Computed values

HfCp(NMe2)3 adsorbed on bare Mo(110), intact molecule, surface coverage 0.89 nm^-2 by r²SCAN+rVV10 -> shortest N(adsorbate)-Mo(surface) bond length 2.27 Å, largest change in hafnium-nitrogen bond length on adsorption 0.168 Å, largest change in hafnium-carbon bond length on adsorption 0.110 Å, largest change in carbon-hydrogen bond length on adsorption 0.026 Å
atomic N adsorbed on bare β-Mo2N(001), coverage 0.69 per nm² by RPBE (remark: the surface is metastable, as it has a lower form) -> shortest N(adsorbate)-Mo(surface) bond length 2.13 Å